Computed values

formula & case & functional & remark & log10 of the pseudo-first-order Eyring rate constant per bond in s⁻¹ at 80 °C and 1 mol/L etchant & log10 of the pseudo-first-order Eyring rate constant per bond in s⁻¹ at 160 °C and 1 mol/L etchant \\
\hline
the aqueous cleavage of the P-O bond of PO(OH)2-OPO(OH)2 (a cluster model of phosphosilicate glass) by acid hydrolysis with H3O⁺ & 3 further explicit waters, etchant at 1 mol/L, associative path & ωB97M-V/C-PCM//B3LYP-D4 & this method missed its lab check; the change with temperature is unreliable; probably too high, as the hydronium must stay beside the bond & -0.4 & 0.1 \\